{"formula": "amorphous InGaZnO4", "case": "Zn atom (with a share of the trapped electrons; neighbours O at 1.98, 2.01 and 2.08 Å; nearest metal In at 2.71 Å; 1.56 Å from the defect) at an O vacancy (charge 0; the missing O was bonded to 3 In and 1 Zn; nearest metals Zn at 1.6 Å, In at 2.0 Å, In at 2.3 Å, In at 2.5 Å and Zn at 3.0 Å)", "xc": "DFT-r2SCAN", "remark": "such values missed their lab check; a learned potential made the glass", "QCC C_Q for Zn-67 [MHz]": -13.0, "electric-field-gradient (EFG) asymmetry η": 0.67}
{"formula": "alpha-quartz silicon(IV) oxide", "case": "native Si interstitial (Si_i), charge +3, spin 1/2, about C1 symmetry, nucleus: O with 2 Si at 1.60 to 1.62 Å, 3.28 Å from the atom with the most spin", "xc": "DD-PBE0 on HSE06 geometries", "remark": "this charge is never the stable one", "isotropic part of the ¹⁷O hyperfine tensor [MHz]": -6.73, "¹⁷O anisotropic HFCC A_aniso (A∥ = A_iso + 2A_aniso) [MHz]": -2.04, "nuclear quadrupole coupling constant of ¹⁷O [MHz]": -5.31, "atomic spin population (Voronoi partitioning) [electrons]": 0.017}